With N12, we obtain for the point defect Ga_In (next to 3 Pd, 2 Pt and 6 Ti) in In2PdPtTi2 (P-6m2) (1 out of 12) (remark: doubtful: it includes the strain energy of another functional's geometry) a substitutional energy of -0.63 eV. With DFT (r2SCAN), we obtain for Li3Tl2Br5 (C2/m) a hole effective mass mh* harmonically averaged over directions of 0.697 m₀. With PBEsol+D3(BJ), we obtain for the neutral point defect V_P (site 4 of 7) in Al3Ga2In2P7 (R3m) (42 atoms per supercell) (remark: doubtful) a total magnetic moment per cell of 0.321 Bohr magnetons and a largest local magnetic moment (spin contribution) of 0.038 Bohr magnetons. With hybrid DFT (HSE06), we obtain for Sn2AuPd8 (Immm) (remark: doubtful: it includes the strain energy of another functional's geometry) an enthalpy of formation of -0.51 eV atom⁻¹. With DFT (r2SCAN), we obtain for a neutral Cu vacancy (next to 12 Cu) in AgCu9 (P4/m) (30-atom cell) an average outward movement of the atoms coordinating the defect site of -0.024 Å and a max. displacement of host atoms of 0.025 Å. Calculations on the (110) surface of In2AgSc3 (P4/mmm) (film 7.1 angstroms in thickness) with rMS-RPBEl (remark: doubtful: it includes the strain energy of another functional's geometry) yield a surface energy per unit area of 1.05 J m⁻². Calculations on the neutral point defect V_Pt (site 4 of 4) in Al9CuNiPt4 (P1) (45 atoms per supercell) with optB88-vdW yield a N(E) within ~0.4 eV of EF of 0.442 states/eV per atom. Calculations on the neutral point defect H_i in W2BiAgO8 (C2/m) (24 atoms per supercell) with AK13 yield a total magnetic moment per cell of 1 Bohr magnetons and a largest local magnetic moment (spin contribution) of 0.851 Bohr magnetons. Calculations on WNb2Si6 (C222) with PET-OMAD-S (machine-learned potential) yield a Hill-averaged shear modulus GH of 125.8 GPa, a Hill-averaged Young's modulus of 305.7 GPa, a ν_VRH of 0.215, a vL (polycrystal) of 6.988 km s⁻¹, a polycrystalline shear wave velocity of 4.211 km s⁻¹ and a Debye temperature derived from elastic moduli of 575.3 K. With DFT (PBEsol), we obtain for NiFe5Mn (R3m) (remark: doubtful) an enthalpy of formation of 0.04 eV atom⁻¹. With hybrid DFT (HSE06), we obtain for the point defect Bi_Sn (next to 6 Ag and 6 Sn) in Sn3Ag5Pd4 (P3m1) (1 out of 12) a N(E) within ~0.4 eV of EF of 0.272 states/eV per atom. Calculations on the point defect La_Ba (site 2 of 2) in Ba6NO3F2 (C2/m) (1 out of 18) with BEEF-vdW yield a N(E) within ~0.4 eV of EF of 0.245 states/eV per atom.